crystal; space group; system; functional; remark; specific surface energy [J m⁻²]
tetragonal Au4In (100); I4/m; d_slab = 13.2 Å; r2SCAN+D3(BJ); doubtful: the cells may differ in a second way, such as a distortion that only some of them made, so their differences needn't come from the stated change; 1.20